Calculated properties

r²SCAN+rVV10 predicts that C18H16ClN2OP (P-1) has a distance to the next valence band of 0.00 eV.